Calculated properties

HSE06 on r2SCAN geometries run on low-density a-InGaZnO4 model with ρ = 5.24 g·cm⁻³, O atom (bonded to 3 In and 1 Zn; to 2 In and 1 Zn without the defect; 3.87 Å from the defect) at interstitial H (charge -1; as a hydroxyl; nearest metals In at 2.5 Å, In at 2.7 Å, Zn at 2.8 Å, In at 2.8 Å and In at 3.1 Å) (remark: such values missed their lab check; a learned potential made the glass; metals trap two of the electrons, and in HSE06 such forms are almost never as stable as charge +1; includes a lasting rearrangement of the glass) finished: ¹⁷O NMR quadrupolar coupling parameter C_Q = -2.08 MHz